DFT results

MgAl4ON4 (R3m, rhombohedral) by HSE06+D3 → computed bandgap energy 5.9 eV
Ag3Al5S9 (P1, triclinic), P_{S} defect by r²SCAN, against HSE06's band edges → acceptor energy level E_A measured from the top of the valence band 0.51 eV, ionisation energy of the defect's deepest level with respect to the closer band edge 0.51 eV
Sc3O4F (Cc), interstitial H by derived from HSE06, and from the study of a defect (r²SCAN, against HSE06's band edges) → formation energy of H⁺ with the Fermi level at the H donor level 1.90 eV
Be4Se3S (Pmn2_1, orthorhombic) by HSE06 → magnetic moment 0.0 μ_B/atom
Sc3SbTe3 (Pm-3m, cubic) by r²SCAN+rVV10 → shear elastic modulus 37 GPa, Young's modulus 93 GPa
Mn8Pt7Si (I4/mmm, tetragonal) by r²SCAN → largest atomic magnetic moment 3.92 μ_B, saturation magnetization 0.00 T, magnitude of the spin polarization at the Fermi level 0.00 %, energy gain of the FM state over the most stable alternative spin configuration -167 meV per magnetic atom
Sc12V8C19 (P2/m, monoclinic), H_{i} defect by r²SCAN → E_bind (single H interstitial) 1.20 eV, relaxation volume of one H interstitial -1.0 Å^3, change in total magnetic moment of the cell on adding one H atom 0.00 μ_B
C (carbon) (Immm, orthorhombic), (013) face by r²SCAN+rVV10 → surface energy 0.1 J m-2; vs experiment: C (graphite, P63/mmc): mean surface energy = 0.11 J/m² (powder)